DFT results

[derived from G0W0 with the Bethe-Salpeter equation (from r²SCAN)] RbNa2BP2 (space group I4/mmm): calculated absolute difference between the optical band gap and 3.1 eV = 0.34 eV
[derived from G0W0 with the Bethe-Salpeter equation (from r²SCAN)] CsPH2 (space group Amm2): calculated absolute difference between the optical band gap and 3.1 eV = 0.09 eV
[derived from G0W0 with the Wannier-Mott model (from r²SCAN)] Rb5NaSe3 (space group Amm2): calculated absolute difference between the optical band gap and 3.1 eV = 0.27 eV
[derived from G0W0 with the Bethe-Salpeter equation (from r²SCAN)] Na2CaH4 (space group Cmmm): calculated absolute difference between the optical band gap and 3.1 eV = 0.12 eV